Cu2SbTe3 (Cc, monoclinic) was studied in DFT (PBEsol), where its lowest optical phonon at the zone centre (negative if imaginary) equals 23.99 cm⁻¹. A substitutional Zn impurity at the Pt site (Zn_Pt) in Pt2Al3 (P-3m1, trigonal) (1 in every 18 substituted) was studied in MACE-MPA-0 (machine-learned potential), where its substitution energy equals 2.55 eV. Within DFT (PBEsol), BaCaZnIn (F-43m, cubic) is found to have a calculated band gap of 0.00 eV. Within r²SCAN+rVV10, the (001) surface of BiInO3 (Pnma, orthorhombic) (slab thickness = 11.2 Å) is found to have an ionization energy of 5.23 eV. Within B3LYP, a substitutional Ga impurity at the B site (Ga_B) in LiBaBO3 (P21/c, monoclinic) (1 in every 8 substituted) is found to have a calculated widest gap near the Fermi level of 6.114 eV and a calculated gap between filled and empty levels of 6.114 eV. The (10-10) surface of LaZrPd2Sb2 (P-3m1) (7.9 Å film) was studied in rev-vdW-DF2 (remark: doubtful: it includes the strain energy of another functional's geometry), where its surface energy equals 1.25 J/m2. Within DFT (r2SCAN), a neutral Cu vacancy (V_Cu) (site 2 of 2) in Cu6InGa (P-6m2, hexagonal) (24 atoms per supercell) is found to have a mean outward shift of the defect site's first shell of neighbours of -0.019 Å and a largest shift of a host atom of 0.204 Å. Experiment gives BaSnO3 (perovskite, Pm-3m) a band gap of 3.1 eV. BaSnO3 (R-3, rhombohedral) was studied in hybrid DFT (HSE06), where its calculated band gap equals 4.48 eV. The (100) surface of In3Ga2As5 (C2, monoclinic) (slab thickness = 18.7 Å) was studied in DFT (LDA) (remark: doubtful: it includes the strain energy of another functional's geometry), where its surface energy equals 1.02 J/m2. Within SevenNet-l3i5+D3(BJ) (machine-learned potential), a neutral Ir vacancy (V_Ir) in IrAlF6 (R-3, rhombohedral) (32-atom supercell, referenced to the pure elements) is found to have a formation energy of 2.84 eV. Within hybrid DFT (HSE06), a (001) surface slab of La2Rh2Zn (~12 Å thick, indexed on the ordered crystal's axes, outermost Rh replaced by Co) is found to have a density of states within about 0.2 eV of the Fermi level of 0.498 states/eV per atom. A neutral N vacancy (V_N) (site 4 of 4) in Hf2ZrNbN4 (Pmm2, orthorhombic) (32-atom supercell, referenced to the pure elements) was studied in DFT (r2SCAN) (remark: doubtful), where its formation energy equals 3.71 eV. A (010) surface slab of VHf3NbC5 (~9 Å thick, indexed on the ordered crystal's axes, outermost Nb replaced by W) was studied in DFT (PBEsol), where its density of states within about 0.2 eV of the Fermi level equals 0.286 states/eV per atom. Within HSEsol+SOC, the (100) surface of BiSO (I4/mmm, tetragonal) (slab thickness = 7.8 Å) (remark: doubtful: it includes the strain energy of another functional's geometry) is found to have a surface energy of 0.43 J/m2. Within DFT (r2SCAN), a substitutional P impurity at the S site (P_S) in LiTlSSe (C2, monoclinic) (1 in every 10 substituted) is found to have a lattice constant a of 8.351 Å, a lattice constant b of 11.75 Å, a lattice constant c of 5.810 Å, a mean distance from the doped site to its 4 nearest neighbours of 2.605 Å and a change in volume per atom of 0.503 %. Within DFT (PBEsol), Rb2MgFeH6 (P-3m1, trigonal) is found to have a mean electron effective mass of 1.56 m_e. Within r²SCAN+SOC, a substitutional Cu impurity at the Si site (Cu_Si) in Ta2Si (I4/mcm, tetragonal) (1 in every 8 substituted) is found to have a substitution energy of 1.36 eV. A neutral Si vacancy (V_Si) in LaFe2Si (R3m, rhombohedral) (32 atoms per supercell) was studied in MGGAC, where its density of states within about 0.4 eV of the Fermi level equals 0.712 states/eV per atom, its spin polarisation near the Fermi level equals -28.92 % and its largest spin moment on one atom equals 2.620 μB. A neutral Cu vacancy (V_Cu) (next to 6 Cu and 6 Si) in Cu3Si2 (R-3m, rhombohedral) (35 atoms per supercell) was studied in vdW-DF3-opt2, where its density of states within about 0.4 eV of the Fermi level equals 0.309 states/eV per atom. Within PET-MAD-S 1.6 (machine-learned potential), CaY6Se8 (Fm-3m) is found to have a shear modulus (Hill average) of 38.10 GPa, a Young's modulus (Hill average) of 95.27 GPa, an elastic constant C11 of 156.8 GPa, an elastic constant C12 of 16.94 GPa, an elastic constant C44 of 24.75 GPa and a Poisson's ratio (Hill average) of 0.250. Within PBEsol+D3(BJ), the (110) surface of B2PAs (I-42d, tetragonal) (slab thickness = 8.2 Å) is found to have an ionization energy of 5.34 eV. The (100) surface of AcZnPO (P4/nmm, tetragonal) (slab thickness = 18.3 Å) was studied in DFT (r2SCAN), where its electron affinity equals 2.64 eV. The neutral Ta self-interstitial (Ta_i) in Ta7NbN4 (P3m1, trigonal) (48-atom supercell, referenced to the pure elements) was studied in DFT (PBEsol), where its formation energy equals 9.15 eV. MnCo5Ga4 (P4/mmm) was studied in DFT (PBEsol), where its lowest optical phonon at the zone centre (negative if imaginary) equals 83.61 cm⁻¹. The (101) surface of Fe3Pt2Pd (P4/mmm) (10.4 Å film) was studied in HISS, where its net magnetic moment equals 1.84 μB/atom. ZnSnO3 (Pnc2) was studied in DFT (PBEsol), where its mean electron effective mass equals 0.17 m_e. Within MVS, Hf6NO (P-31c) is found to have a density of states within about 0.4 eV of the Fermi level of 0.417 states/eV per atom. Within DFT (r2SCAN), PtCu4Ni2 (P-1, triclinic) is found to have a density of 11.44 g/cm³, a mean distance to the nearest neighbour of 2.498 Å, a lattice constant a of 4.410 Å, a lattice constant b of 4.422 Å, a lattice constant c of 4.425 Å and a mean distance from Ni to its 12 nearest neighbours of 2.543 Å. The (100) surface of TiIn3 (I4/mmm, tetragonal) (slab thickness = 6.2 Å) was studied in DFT (LDA), where its work function equals 4.43 eV. Within DFT (r2SCAN), the (101) surface of Mg5PdAg4 (P4/mmm, tetragonal) (slab thickness = 12.7 Å) is found to have a work function of 3.70 eV. Within hybrid DFT (HSE06), the (100) surface of Hf2Te3 (P21/m, monoclinic) (slab thickness = 13.9 Å) (remark: doubtful: it includes the strain energy of another functional's geometry) is found to have a surface energy of 0.53 J/m2. A substitutional Bi impurity at the W site (Bi_W) (5-fold site) in La2W2O9 (P-1, triclinic) (1 in every 4 substituted) was studied in DFT (r2SCAN), where its net spin moment of the cell equals 1 μB and its largest spin moment on one atom equals 0.527 μB.